Formula  Symmetry  System  Functional  Near-Fermi-level density of states (DOS, window half-width ≈ 0.4 eV) [states/eV per atom]  E_strained − E_unstrained [meV atom⁻¹]  Direction-averaged in-plane stress σ_ip (positive for tension) [GPa]
LuWO4  P2/c  (010) in-plane biaxial strain of +2.4%  DFT (PBEsol)  0.486  11.32  6.361